When CuPd5V4 (P4/m) is calculated with r2SCAN meta-GGA, the B_0 is 162 GPa.
We ran r2SCAN meta-GGA on Sc3HfH8 (I4/mmm) and found that its B_0 is 114 GPa.
When Os5Re2MoC2 (P-6m2) is calculated with r2SCAN meta-GGA, the B_0 is 411 GPa.
When Cu2ZnSiSeS3 (Cm) is calculated with r2SCAN meta-GGA, the B_0 is 84 GPa.
When ordered Zr0.5Ti0.5Fe2 (F-43m) is calculated with r2SCAN meta-GGA, the B_0 is 142 GPa.
When FeRbTe2 (I-4m2) is calculated with r2SCAN meta-GGA, the B_0 is 26 GPa.
When RuFeO4 (I41md) is calculated with r2SCAN meta-GGA, the B_0 is 187 GPa.
When ZnU2O6 (P321) is calculated with r2SCAN meta-GGA, the B_0 is 145 GPa.
When Z-phase CrTaN (P4/nmm) is calculated with r2SCAN meta-GGA, the B_0 is 267 GPa.
When K4Fe3GaO8 (P21/c) is calculated with r2SCAN+U, the B_0 is 59 GPa.
We ran DFT (PBEsol) on AlTiFe2 (Fm-3m) and found that its B_0 is 202 GPa.
We ran DFT (PBEsol) on FeTh (P21/m) and found that its B_0 is 90 GPa.
Experiment gives BaB2O4 (R3c) a bulk modulus of 60.6 GPa (β). When BaB2O4 (R3c) is calculated with r2SCAN meta-GGA, the B_0 is 56 GPa.
When Ba2CrRuO6 (P-3m1) is calculated with r2SCAN meta-GGA, the B_0 is 142 GPa.
We ran r2SCAN meta-GGA on ScAlB2O6 (R-3) and found that its B_0 is 200 GPa.
When Ti5VCrBi (Pmm2) is calculated with DFT (PBEsol), the B_0 is 123 GPa.
When La4Cu3In5 (P-6m2) is calculated with DFT (PBEsol), the B_0 is 61 GPa.
We ran r2SCAN+U on CuPrO3 (R-3c) and found that its B_0 is 180 GPa.
When Ti4RhN3 (I4mm) is calculated with r2SCAN meta-GGA, the B_0 is 250 GPa.
We ran r2SCAN meta-GGA on RuFe2Mn (P4/mmm) and found that its B_0 is 167 GPa.
In the lab, Fe2O3 (R-3c) shows a bulk modulus of 227 GPa. We ran r2SCAN+U on Fe2O3 (Pmma) and found that its B_0 is 142 GPa.
We ran r2SCAN meta-GGA on K2FrAs (P63cm) and found that its B_0 is 12 GPa.
We ran r2SCAN meta-GGA on Fe7OsPt8 (I4/mmm) and found that its B_0 is 225 GPa.